Formula  Symmetry  System  Theory  Bandgap of the input band structure (HSE06 with SOC) [eV]
NaAgSb2  Pna21  temperature: 900, bands: hse06, carriers: electrons, doping: 19  r2SCAN's bands fitted to HSE06's (with spin-orbit coupling)  0.84